Calculated properties

Zr3S4Te2 (P3m1, no. 156), biaxial ε∥ = -1%, (0001) plane by MVS -> calculated band-gap energy 0.00 eV